Calculated properties

MgZrIn in P4/nmm; LDA; near-Fermi-level density of states (DOS, window half-width ≈ 0.2 eV): 0.623 states/eV per atom
V5Se2 in I4/mmm, +1.5% shear strain between [100] and [001]; HSE06+D3(BJ); near-Fermi-level density of states (DOS, window half-width ≈ 0.2 eV): 0.582 states/eV per atom